- electron-induced loss of a singly charged chlorine cation from gas-phase ClNO2 leaving neutral NO2 and 2 free electrons: r²SCAN-D4//ωB97X-D3(BJ) (remark: not checked against measurements) thermochemical threshold energy at 0 K 14.61 eV
- the gas-phase dissociative ionization e⁻ + MoO2Cl2(SMe2) → MoO2Cl(SMe2) + Cl⁺ + 2 e⁻: B2GP-PLYP-D3(BJ)//ωB97X-D3(BJ) (remark: not checked against measurements) thermochemical threshold energy at 0 K 16.45 eV
- F atom elimination from TiF3(NH2) upon gas-phase electron capture to leave the TiF2(NH2)⁻ anion: B2GP-PLYP-D3(BJ)//ωB97X-D3(BJ) (remark: not checked against measurements; a ground state's spin is unsure) thermochemical threshold energy at 0 K 5.39 eV
- dissociative electron attachment to gas-phase Co(CO)(NO)(PF3) producing Co(CO)(PF3)⁻ and NO: ωB97M-V//ωB97X-D3(BJ) (remark: not checked against measurements; spin-contaminated; a ground state's spin is unsure) thermochemical threshold energy at 0 K 0.81 eV